{"compound": "CoNiGeSi", "space_group": "Pmc2₁, No. 26", "system": "-1.5% axial strain in the [100] direction", "method": "DFT-PBEsol", "average volume per atom [A^3/atom]": 12.2}